[EAM (force field)] body-centered cubic Pb: total energy with respect to the face-centered cubic phase = 15.64 meV per atom
[MACE-MPA-0 (machine-learned potential)] hcp Ca [P63/mmc], started as Cmcm: total energy with respect to the face-centered cubic phase = 0.44 meV per atom
[MS2] hcp Ag [P63/mmc, hexagonal], hcp (A3) input geometry (remark: doubtful: it includes the strain energy of another functional's geometry): total energy with respect to the face-centered cubic phase = 6.62 meV per atom